Computed values

1. PdSr2O3 (Immm, orthorhombic), neutral O vacancy defect (VO), O-rich: DFT-r2SCAN E_form 3.11 eV